First-principles data

Calculations on the gas-phase dissociation MoCpCl(CO) → MoCl(CO) + Cp with PBE0-D3(BJ)//ωB97X-D3(BJ) (remark: not checked against measurements) yield an energy required to break the bond at T = 0 K of 3.72 eV.
With ωB97M-V//ωB97X-D3(BJ), we obtain for the gas-phase dissociation SnF4(SMe2) → SnF3(SMe2) + F (remark: not checked against measurements) an energy required to break the bond at T = 0 K of 4.67 eV.
Calculations on the gas-phase dissociation PH2(OSiMe3) → PH(OSiMe3) + H with CCSD(T)//ωB97X-D3(BJ) (remark: not checked against measurements) yield an energy required to break the bond at T = 0 K of 3.25 eV.
Calculations on the unimolecular gas-phase decomposition of SiCl2(NH3) to SiCl2 + NH3 with ωB97M-V//ωB97X-D3(BJ) (remark: not checked against measurements) yield an energy required to break the bond at T = 0 K of 0.85 eV.
Calculations on the gas-phase dissociation SiH3Me → SiH3 + CH3 with PBE0-D3(BJ)//ωB97X-D3(BJ) (remark: not checked against measurements) yield an energy required to break the bond at T = 0 K of 3.63 eV.
Calculations on the unimolecular decomposition of MoH5(g) to MoH4(g) and H(g) with r2SCAN-D4//ωB97X-D3(BJ) (remark: not checked against measurements) yield an energy required to break the bond at T = 0 K of 2.09 eV.
With B2GP-PLYP-D3(BJ)//ωB97X-D3(BJ), we obtain for the unimolecular decomposition of SiFBr3(g) to SiBr3(g) and F(g) (remark: not checked against measurements) an energy required to break the bond at T = 0 K of 6.31 eV.
With B2GP-PLYP-D3(BJ)//ωB97X-D3(BJ), we obtain for the gas-phase dissociation GeH3(NEtMe) → GeH3 + NEtMe (remark: not checked against measurements) an energy required to break the bond at T = 0 K of 3.03 eV.
Calculations on the unimolecular gas-phase decomposition of TiCl2(NH3) to TiCl2 + NH3 with r2SCAN-D4//ωB97X-D3(BJ) (remark: not checked against measurements) yield an energy required to break the bond at T = 0 K of 1.26 eV.
Calculations on the unimolecular decomposition of ZrClBr(g) to ZrBr(g) and Cl(g) with B2GP-PLYP-D3(BJ)//ωB97X-D3(BJ) (remark: not checked against measurements; a ground state's spin is unsure) yield an energy required to break the bond at T = 0 K of 5.42 eV.
Calculations on the unimolecular decomposition of BH2F(g) to BH2(g) and F(g) with PBE0-D3(BJ)//ωB97X-D3(BJ) (remark: not checked against measurements) yield an energy required to break the bond at T = 0 K of 7.11 eV.
With r2SCAN-D4//ωB97X-D3(BJ), we obtain for the gas-phase dissociation TeH(CF3) → TeH + CF3 (remark: not checked against measurements) an energy required to break the bond at T = 0 K of 2.02 eV.
With CCSD(T)//ωB97X-D3(BJ), we obtain for the unimolecular decomposition of NiF3(g) to NiF2(g) and F(g) (remark: not checked against measurements) an energy required to break the bond at T = 0 K of 1.75 eV.
Calculations on the gas-phase dissociation VCl3(OEt) → VCl3 + OEt with B2GP-PLYP-D3(BJ)//ωB97X-D3(BJ) (remark: not checked against measurements; a structure keeps a stray imaginary mode) yield an energy required to break the bond at T = 0 K of 3.65 eV.
With B2GP-PLYP-D3(BJ)//ωB97X-D3(BJ), we obtain for the unimolecular decomposition of ClOF(g) to ClF(g) and O(g) (remark: not checked against measurements) an energy required to break the bond at T = 0 K of 1.61 eV.
Calculations on the gas-phase dissociation n-C3F7OCH3 → CF3CF2CF2OCH2 + H (parent molecule: heptafluoropropyl methyl ether) with ωB97M-V//ωB97X-D3(BJ) (remark: not checked against measurements) yield an energy required to break the bond at T = 0 K of 4.28 eV.
Calculations on the gas-phase dissociation Al(MeCp)Me → AlMe + MeCp with PBE0-D3(BJ)//ωB97X-D3(BJ) (remark: not checked against measurements) yield an energy required to break the bond at T = 0 K of 2.07 eV.
With ωB97M-V//ωB97X-D3(BJ), we obtain for the Te–F bond in gas-phase TeF (remark: not checked against measurements) an energy required to break the bond at T = 0 K of 3.50 eV.
With r2SCAN-D4//ωB97X-D3(BJ), we obtain for the gas-phase dissociation InH(NEt2) → In(NEt2) + H (remark: not checked against measurements) an energy required to break the bond at T = 0 K of 1.13 eV.
Calculations on the unimolecular decomposition of SnF3Br(g) to SnF3(g) and Br(g) with ωB97M-V//ωB97X-D3(BJ) (remark: not checked against measurements) yield an energy required to break the bond at T = 0 K of 2.96 eV.
With ωB97M-V//ωB97X-D3(BJ), we obtain for the unimolecular gas-phase decomposition of W(CO)(N2) to W(N2) + CO (remark: not checked against measurements; includes a large, rough spin-orbit shift; a ground state's spin is unsure) an energy required to break the bond at T = 0 K of 0.95 eV.
With PBE0-D3(BJ)//ωB97X-D3(BJ), we obtain for the gas-phase dissociation Ta(NtBu)(NMe2)2 → Ta(NtBu)(NMe2) + NMe2 (remark: not checked against measurements) an energy required to break the bond at T = 0 K of 3.93 eV.
Calculations on the gas-phase dissociation BCl(NMe2) → BCl + NMe2 with PBE0-D3(BJ)//ωB97X-D3(BJ) (remark: not checked against measurements) yield an energy required to break the bond at T = 0 K of 3.89 eV.
With PBE0-D3(BJ)//ωB97X-D3(BJ), we obtain for the gas-phase dissociation HfH(iPr)3 → Hf(iPr)3 + H (remark: not checked against measurements) an energy required to break the bond at T = 0 K of 3.45 eV.
With PBE0-D3(BJ)//ωB97X-D3(BJ), we obtain for the unimolecular decomposition of BH2I(g) to BH2(g) and I(g) (remark: not checked against measurements) an energy required to break the bond at T = 0 K of 3.72 eV.
With ωB97M-V//ωB97X-D3(BJ), we obtain for the gas-phase dissociation CF3CH=CHCF3 → CF3CHCCF3 + H (parent molecule: (E)-1,1,1,4,4,4-hexafluoro-2-butene) (remark: not checked against measurements) an energy required to break the bond at T = 0 K of 4.93 eV.
Calculations on the unimolecular decomposition of GaH3(g) to GaH2(g) and H(g) with PBE0-D3(BJ)//ωB97X-D3(BJ) (remark: not checked against measurements) yield an energy required to break the bond at T = 0 K of 3.28 eV.
Calculations on the unimolecular decomposition of CuF(OH)(g) to Cu(OH)(g) and F(g) with r2SCAN-D4//ωB97X-D3(BJ) (remark: not checked against measurements; the double hybrid and the other functionals disagree) yield an energy required to break the bond at T = 0 K of 4.35 eV.
Calculations on the gas-phase dissociation Ta(NtBu)Cl3 → Ta(NtBu)Cl2 + Cl with ωB97M-V//ωB97X-D3(BJ) (remark: not checked against measurements) yield an energy required to break the bond at T = 0 K of 4.89 eV.
Calculations on the gas-phase dissociation Ru(PMe3) → Ru + PMe3 with CCSD(T)//ωB97X-D3(BJ) (remark: not checked against measurements; an atom's spin-orbit lowering may be too small) yield an energy required to break the bond at T = 0 K of 1.62 eV.
Calculations on the gas-phase dissociation GeMeCl2 → GeMeCl + Cl with B2GP-PLYP-D3(BJ)//ωB97X-D3(BJ) (remark: not checked against measurements) yield an energy required to break the bond at T = 0 K of 2.61 eV.
Calculations on the unimolecular decomposition of TiFCl2(g) to TiFCl(g) and Cl(g) with B2GP-PLYP-D3(BJ)//ωB97X-D3(BJ) (remark: not checked against measurements) yield an energy required to break the bond at T = 0 K of 4.66 eV.